First-principles data

As measured, unstrained CaF2 (fluorite, Fm-3m) has a static permittivity of 6.81. r²SCAN+D4 gives CaF2 (Fm-3m) (-1% uniaxial strain along [110]) an ε(0) of 7.1.